Simulation summary

* BaScAuTe3 (Cmcm): AM05 theoretical energy gap 0.2 eV
* RbIn2TiCl6 (R3), +1.5% biaxial strain in the (0001) plane, other dimensions held: HSE (remark: doubtful: the run may have ended in a false, metastable or unconverged electronic or spin state) theoretical energy gap 0.0 eV
* Co2B (I4/mcm), +1% uniaxial strain along [110]: PBEsol+DMFT theoretical energy gap 0.0 eV [experiment: unstrained Co2B (I4/mcm): band gap 0 eV (a metal, no gap)]
* Cd5HgSSe5 (R3): GLLB-SC theoretical energy gap 1.1 eV